Os2K4OCl10 (No. 139) was studied in r²SCAN+rVV10 shifted to the HSE06 gap, where its theoretical onset above band gap equals 0.28 eV, its direct absorption at 589 nm equals 20 per μm and its efficiency of an ideal solar cell 0.5 μm thick by direct absorption equals 15.2 %.